Within HSE06, cubic Ag7Cd in Fm-3m, cubic (on the lattice of Ag7In) (remark: doubtful) is found to have a VRH shear modulus G of 11.29 GPa, an E_VRH of 32.37 GPa, an elastic stiffness constant C11 of 84.59 GPa, an elastic stiffness constant C44 of 27.18 GPa, a ν_VRH of 0.434 and a longitudinal acoustic velocity (polycrystalline average) of 3.118 km s⁻¹. Fe2Pd3Ni3 in Pmmm was studied in SevenNet-l3i5 (machine-learned potential), where its bulk modulus equals 170 GPa. NiAs-type IrSn was studied in optB88-vdW, where its electronic density of states near the Fermi level (within about 0.2 eV) equals 0.381 states/eV per atom, its Fermi velocity averaged over the Fermi surface equals 7.916 10⁵ m/s, its VRH shear modulus G equals 48.49 GPa, its E_VRH equals 132.0 GPa, its elastic stiffness constant C11 equals 187.6 GPa and its elastic stiffness constant C12 equals 143.6 GPa. Within r2SCAN, BaErP2O8 in P-3m1 is found to have an average volume per atom of 15.8 Å³ per atom. Ag2MnCl4 in I-4 was studied in HSE06, where its direction-averaged hole mass mh (harmonic mean) equals 1.217 m_0 and its maximum local spin moment equals 4.537 μ_B. Within DD-r2SCANH, orthorhombic RbTlF2 in Amm2, orthorhombic is found to have a calculated band gap of 5.86 eV. tetragonal Ag2Li2TiS4 in I-42m, tetragonal was studied in LDA, where its ΔEf equals -0.96 eV atom⁻¹. tetragonal FeRuPt4Ni4 in P4mm, tetragonal was studied in mBEEF, where its calculated band gap equals 0.00 eV. Within RPA@r2SCAN, trigonal Pt2In3 in P-3m1, trigonal is found to have a ΔEf of -0.57 eV atom⁻¹. Within PBEsol, trigonal Sc2CuIn3 in P3m1, trigonal is found to have an electronic density of states near the Fermi level (within about 0.2 eV) of 0.284 states/eV per atom, a VRH shear modulus G of 43.07 GPa, an E_VRH of 108.8 GPa, an elastic stiffness constant C11 of 144.9 GPa, an elastic stiffness constant C12 of 70.36 GPa and an elastic stiffness constant C13 of 43.29 GPa. tetragonal Mn4Fe2GeSi in P-4m2, tetragonal (-2.4% biaxial strain in the (001) plane) was studied in PBEsol (remark: doubtful), where its (001) out-of-plane strain equals 2.788 %. monoclinic NaO2Br in C2/c, monoclinic was studied in v2-sregTM, where its direction-averaged hole mass mh (harmonic mean) equals 3.579 m_0. Within SCAN, trigonal ordered Hf0.2Ti0.8S2 in P-3m1, trigonal (-1.5% biaxial strain in the (0001) plane) (remark: doubtful: the gap is so narrow that the bands may be crossed or inverted) is found to have a calculated min. direct gap of 0.601 eV. Within LDA, trigonal Hg3Zn3SSe5 in P3m1, trigonal (remark: doubtful: it includes the strain energy of another functional's geometry) is found to have a ΔEf of -0.39 eV atom⁻¹. rhombohedral Mn12Si5 in R32, rhombohedral was studied in PBEsol, where its net magnetization equals 0.95 Bohr magnetons per atom. foordite Nb2SnO6 was studied in PBEsol, where its calculated min. direct gap equals 1.821 eV.